{"formula": "SiO2 glass", "case": "reaction Si-O + HBr → Si-Br + H-O of one molecule with one Si-O bond, for one 1.63 Å Si–O bond chosen for its low-energy transition state, attacked Si coordinated by 4 O, leaving O by 2 Si, Si–O–Si angle 122°", "xc": "rev-vdW-DF2 on r2SCAN+rVV10 geometries", "remark": "not checked against measurements; a learned potential made the glass", "relative energy ΔE of the reactant complex (free gas + empty glass = 0) [eV]": -0.50}